Calculated properties

crystal  symmetry  functional  mean atomic volume [Å³/atom]
KMgAgTe2  I-4m2, tetragonal  LDA  28.4
CdIn4Sb4Se  R3m, rhombohedral  r2SCAN  34.1